Computed values

formula; symmetry; case; functional; remark; result
MgGa3; Pm-3m; neutral Ga_{i} defect, in the gallium-rich limit, using a cell of 32 atoms; LDA; doubtful: it includes the strain energy of another functional's geometry; formation energy 0.21 eV
ScHf3Zn8; P3m1; -; r²SCAN+SOC; -; DOS within ~0.4 eV of E_F 0.800 states/eV per atom
Ta3VW4; P4/mmm; -; r2SCAN; -; "unit-cell edge length a 3.193 Å; unit-cell parameter c 12.73 Å; crystallographic density D_x 17.00 g/cm^3; average nearest-neighbor distance 2.749 Å; shortest interatomic contact 2.703 Å"
Ta2ReS5Se; Cm; neutral S_{i} defect, 36-atom simulation cell, with respect to the elemental phases; HSE06+D3(BJ); doubtful: it includes the strain energy of another functional's geometry; formation energy 1.43 eV
Sc4Te3SeCl4; Fmm2; -; SG4; -; electron effective mass m* 1.48 m₀
Pt6Ni2Al; C2/m; -; r2SCAN; -; "DOS within ~0.2 eV of E_F 0.649 states/eV per atom; spin polarization near E_F -30.69 %; highest spin magnetic moment among all atomic sites 0.970 μB"
SrCu7O12; Im-3; N substituting for O, 1 in 24; PBEsol; -; DOS within ~0.4 eV of E_F 0.563 states/eV per atom
AgInTeSe; P2_1; -; r2SCAN; -; V/N 31.1 A^3/atom
KAg3ZrSeS3; R3m; -; MACE-MPA-0+D3(BJ) (machine-learned potential); -; "G_Hill 8.94 GPa; VRH Young's modulus 24.44 GPa; maximum zone-centre vibrational frequency of the computational cell 370.7 1/cm; polycrystalline Poisson's ratio ν (Hill average) 0.367; v_L (polycrystal) 3.084 km s⁻¹; transverse wave speed c_T in a polycrystalline solid 1.415 km s⁻¹"
Ta2MoGa2; P4/mbm; -; PBEsol; -; bulk modulus B 210 GPa
Ba3Sc4O9; R-3m; Ti_{Sc} defect (site 2 of 2), 1-in-12 replacement; PBEsol; -; "total spin magnetic moment of the cell 1 μB; highest spin magnetic moment among all atomic sites 0.409 μB"
Hg2SnGeAs4; I-4; -; r2SCAN; -; "unit-cell edge length a 6.058 Å; unit-cell parameter c 11.73 Å"
strontium zinc oxide (SrZnO2); P3_121; (10-10) surface plane, 6.5 Å thin film; PBEsol; -; specific surface energy 0.97 J m⁻²
BaGe7As10P2; P-1; -; r2SCAN; -; V/N 24.1 A^3/atom
Bi8O8TeS3; C2/m; -; MACE-MPA-0 (machine-learned potential); -; bulk modulus B 72 GPa
MnNi3(100) surface; I4/mmm; 5.2 Å thin film; vdW-DF2; "not the ground state; doubtful: it includes the strain energy of another functional's geometry"; specific surface energy 1.80 J m⁻²
BaMg7Al5; Cm; neutral V_{Mg} defect (next to 6 Al, 1 Ba and 7 Mg), 26-atom host supercell; PBEsol; -; DOS within ~0.4 eV of E_F 0.432 states/eV per atom
Zr4FeGa(110) surface; P4/mcc; 13.7 Å thin film; r2SCAN; -; WF 3.13 eV
YRu4Sn6; I-42m; -; r²SCAN+D3(BJ); -; DOS within ~0.4 eV of E_F 0.551 states/eV per atom
Sr4CaCdAl14; I-42m; -; vdW-DF; -; DOS within ~0.4 eV of E_F 0.347 states/eV per atom
Y3Au2Al; P4/mmm; neutral Al_{Au} defect, 24-atom host supercell; r2SCAN; -; "average outward relaxation of the first-neighbor shell around the defect 0.022 Å; largest displacement magnitude among host-lattice atoms 0.351 Å"
MgY3Ir2RhZn2(010) surface; Amm2; 6.2 Å thin film; HSE06; -; WF 3.18 eV
LiTaCoAl; F-43m; (110) surface, 8.3 Å film; LDA; -; WF 3.58 eV
Ru5PdGa6(001) surface; Immm; 6.4 Å thin film; HSE12s; doubtful: it includes the strain energy of another functional's geometry; specific surface energy 2.13 J m⁻²
LaAgCuZn3; P-6m2; neutral Zn vacancy, 36-atom cell; r2SCAN; -; DOS within ~0.4 eV of E_F 0.488 states/eV per atom
Ru5RhPt2; P3m1; -; LDA; -; DOS within ~0.2 eV of E_F 1.031 states/eV per atom
SrY2F8; P4/mmm; neutral F interstitial, 33-atom cell, from the pure elements; r2SCAN; doubtful; formation energy 0.58 eV
Zn2AlIn3Si2N8; C2; -; HSE06; -; "mean interatomic distance between aluminum and its 4 nearest neighbouring atoms 1.911 Å; mean interatomic distance between indium and its 4 nearest neighbouring atoms 2.122 Å"
SrMg4Zn; Pmma; neutral Zn_{Mg} defect (next to 2 Zn), 24-atom host supercell; r2SCAN; -; "average outward relaxation of the first-neighbor shell around the defect -0.141 Å; largest displacement magnitude among host-lattice atoms 0.142 Å"
TiW; R3; -; PBEsol; doubtful: the average over energy may be far from the value at the Fermi level itself, and can even change the other way; DOS within ~0.4 eV of E_F 1.069 states/eV per atom
MgLaPd2Zn; I-4m2; -; PBEsol; -; bulk modulus B 87 GPa
ZrPtZn2; F-43m; -; PBEsol; -; "elastic modulus C44 58.12 GPa; polycrystalline Poisson's ratio ν (Hill average) 0.413"